Calculated properties

| crystal | space group | system | theory | remark | result | measured |
|---|---|---|---|---|---|---|
| NiCo2Fe3 | Cmmm | - | revPBE | - | total magnetic moment per atom 2.0 μB per atom | - |
| W4Se5Te3 | P3m1 | - | PBE0@PBE | - | calculated Eg 1.6 eV | - |
| Hf2Pd | Fm-3m | in the unit cell of PdAl2 | PBE | - | lowest Γ-point phonon frequency excluding acoustic modes (imaginary reported as negative) 188.5 cm^-1 | - |
| LiC | Fm-3m | - | PBEsol | - | enthalpy of formation 2.0 eV atom⁻¹ | Li2C2 (Immm): formation enthalpy = -13.9 kcal/mol |
| Cd2SeTe | R3m | - | PBEsol | - | theoretical density 5.747 g/cm³; mean nearest-neighbour (NN) spacing 2.681 Å; a-axis length 4.451 Å; unit cell dimension c 21.80 Å; Cd-site bond length averaged over the 4 nearest neighbours 2.727 Å | - |
| ordered Ba0.5Sr0.5TiO3 | R3m | - | PBE | - | cell volume per atom 13 A^3/atom | - |
| VSn3S7Se | P3m1 | +2% biaxial strain in the (0001) plane | rev-vdW-DF2 | - | a-axis length 3.694 Å; unit cell dimension c 22.95 Å; theoretical density 4.349 g/cm³; mean nearest-neighbour (NN) spacing 2.570 Å; distance from tin to the closest atom in its first coordination shell 2.595 Å; longest Sn–neighbour distance in the first coordination sphere 2.695 Å | - |
| CdSiSb2 | P4/mmm | in the unit cell of ZnSiSb2 | r²SCAN | - | calculated Eg 0.0 eV | - |
| Zn4S3Te | Cm | -2% biaxial strain in the (001) plane | HSE06@PBE | - | calculated Eg 1.7 eV | - |
| bcc titanium | - | - | r²SCAN | - | density of states within about 0.2 eV of the Fermi energy 2.213 states/eV per atom; mean magnitude of the group velocity on the Fermi surface 2.958 10⁵ m/s; elastic modulus C11 88.68 GPa; elastic modulus C12 124.0 GPa; elastic modulus C44 43.92 GPa | - |
| Hg2CdSeTe2 | P3m1 | - | PET-OMAD-S+D3(BJ) (machine-learned potential) | - | cell volume per atom 31 A^3/atom | - |
| MgS (magnesium sulfide) | P3m1 | - | PBE | - | lowest Γ-point phonon frequency excluding acoustic modes (imaginary reported as negative) 35.59 cm^-1; ε∞ (isotropic average) 4.039; zero-frequency electronic refractive index (directional average) 2.010; birefringence Δn (ne − no) 0.006 | MgS (Fm-3m): refractive index = 2.268 (at 589 nm, 298 K); MgS (rock-salt, Fm-3m): electronic permittivity = 5.11 |
| ordered Ga0.5Al0.5As0.5P0.5 | Pmm2 | at 1.5 gigapascals | PBEsol | - | longest P–neighbour distance in the first coordination sphere 2.365 Å; volumetric strain -1.827 % | - |
| ordered Sn0.4Ge0.6Se0.6Te0.4 | R3m | uniaxial [010] strain of -1.2% | PBEsol | - | E(ε) − E(0) 0.795 meV/atom; uniaxial stress (tension positive) -0.803 GPa | - |
| ZrSnCa2O6 | Fm-3m | - | r²SCAN | - | enthalpy of formation -2.9 eV atom⁻¹ | - |
| MoTaSe2S2 | - | 2D sheet | LDA | doubtful | E_vac − EF 5.9 eV | - |